Simulation summary

Cl_i in amorphous InGaZnO4 generated with a cooling rate of 3 K/ps, at a site where it rests at charge -1 as a chloride ion, with Cl bonded to Ga at 2.47 Å, Zn at 2.79 Å, Zn at 2.81 Å, Fermi level at the conduction band minimum, against ½Cl2 | HISS (remark: a learned potential made the glass; not checked against measurements; one site in one model) | energy required to form the defect in charge state -1 -0.64 eV
CH2NC adsorbed on Mo(110) | r2SCAN+rVV10//rev-vdW-DF2 (remark: the same calculation in rev-vdW-DF2 missed its lab check) | formation energy w.r.t. CH4(g) + NH3(g) + H2(g) 2.11 eV
CH2NC adsorbed on the Ru(0001) surface | r2SCAN+rVV10//rev-vdW-DF2 (remark: the same calculation in rev-vdW-DF2 missed its lab check) | formation energy w.r.t. CH4(g) + NH3(g) + H2(g) 2.84 eV